DFT results

formula  space group  case  functional  remark  result
amorphous mixed oxide of indium, gallium and zinc in the atomic proportions 3:1:1  -  O atom (bonded to 2 In and 1 Ga at 1.89 to 2.18 Å), sample 5, generated by quenching, no defect introduced  HSE06 on r2SCAN geometries  such values missed their lab check; a learned potential made the glass  electric quadrupole coupling constant C_Q of the O-17 nucleus 3.81 MHz
trigonal stannic sulfide (SnS2)  P-3m1  1T, tension along [0001], other stresses relaxed  optB88-vdW  not checked against measurements  ε_eng at peak tensile stress 13.4 %